RbAuTe$_2$ (P6$_3$/mmc), in the unit cell of RbYTe$_2$ / PBEsol / average nearest-neighbor distance 3.134 angstrom / average distance from the Au site to its 6 nearest neighbors 2.900 angstrom
27R-SiC, uniaxial [1$\bar{1}$00] strain of +2%, laterally clamped / PBEsol / average nearest-neighbor distance 1.896 angstrom / shortest C nearest-neighbour distance 1.894 angstrom / longest C–X distance (X = first-shell neighbor) 1.911 angstrom
ordered AlP$_{0.5}$As$_{0.5}$ (P$\bar{4}$m2), uniaxial [110] strain of +2%, laterally clamped / PBEsol / average nearest-neighbor distance 2.423 angstrom / shortest P nearest-neighbour distance 2.400 angstrom / longest P–X distance (X = first-shell neighbor) 2.401 angstrom
TlAg$_2$I$_3$ (Cmcm), in the unit cell of CsAg$_2$I$_3$ / PBEsol / average nearest-neighbor distance 2.921 angstrom / average distance from the Tl site to its 8 nearest neighbors 3.800 angstrom
MgZnSSe (P3m1), +3% biaxial (0001) strain at constant perpendicular cell length / PBE / average nearest-neighbor distance 2.500 angstrom / shortest Se nearest-neighbour distance 2.506 angstrom / longest Se–X distance (X = first-shell neighbor) 2.575 angstrom
TiMoSe$_2$Te$_2$, free-standing 2D crystal / r2SCAN / average nearest-neighbor distance 2.591 angstrom / height difference Δz between the highest and lowest atoms 3.586 angstrom / lattice constant a 3.544 angstrom / unit-cell edge length b 6.134 angstrom / average distance from the Mo site to its 6 nearest neighbors 2.656 angstrom
SrCuO$_2$ (P4/mmm), in the unit cell of CaCuO$_2$ / PBEsol / average nearest-neighbor distance 2.054 angstrom / average distance from the Sr site to its 8 nearest neighbors 2.478 angstrom
ZrGeO4 (C2/m), on the lattice of ZrTiO4 / PBEsol / average nearest-neighbor distance 1.898 angstrom / average distance from the Ge site to its 6 nearest neighbors 1.983 angstrom
MgZn4O5 (R-3m), +1.12% shear strain between [0001] and [11-20] / PBE / average nearest-neighbor distance 2.146 angstrom / shortest Zn nearest-neighbour distance 2.155 angstrom / longest Zn–X distance (X = first-shell neighbor) 2.191 angstrom
Na3PS4 (I-43m), +4.5% uniaxial strain along [111], other dimensions held / PBEsol / average nearest-neighbor distance 2.352 angstrom / shortest S nearest-neighbour distance 2.062 angstrom / longest S–X distance (X = first-shell neighbor) 2.075 angstrom
ordered Ga$_{0.75}$Al$_{0.25}$As (P$\bar{4}$m2) / PBEsol / average nearest-neighbor distance 2.454 angstrom / lattice constant a 4.013 angstrom / c-axis length 11.31 angstrom / average distance from the As site to its 4 nearest neighbors 2.455 angstrom
fcc Fe (Fm$\bar{3}$m) / PBE (remark: not the ground state) / average nearest-neighbor distance 2.460 angstrom / lattice constant a 3.479 angstrom / average distance from the Fe site to its 12 nearest neighbors 2.460 angstrom; vs experiment: a = 3.647 Å (γ (fcc), phase stable 912-1394 C)